With r2SCAN on HSE06 geometries, we obtain for a Cr-for-B substitution in cubic boron nitride (charge +1, spin 1, about Td symmetry, nucleus: N with 3 B at 1.56 Å and 1 Cr at 1.77 Å, 1.77 Å from the atom with the most spin, mean of 4 alike) (remark: in a test radical the isotropic part was over 25% off the all-electron value) an isotropic ¹⁴N hfcc of -3.39 MHz and a ¹⁴N anisotropic hyperfine constant b (A∥ = a + 2b) of -0.89 MHz. Calculations on diffusion of the interstitial C along the coincidence interface of Si-terminated NiSi2(111) with Ta-terminated WC-type TaN(0001) (commensurate 7:12 interface supercell, rotated 10.9°, TaN strained -1%/-1%) with PBEsol (remark: the same calculation in r2SCAN missed its lab check; an idealized interface) yield a ΔE_seg (reference: same defect in bulk NiSi₂, negative = segregation favored) of -2.64 eV.